Computed values

At the DFT-HSE06 level, the (11-20) surface plane of rhombohedral TaNb2C2 in R-3m (thickness t = 7.8 Å) shows an average DOS within approximately ±0.2 eV of the Fermi level of 0.480 states/eV per atom.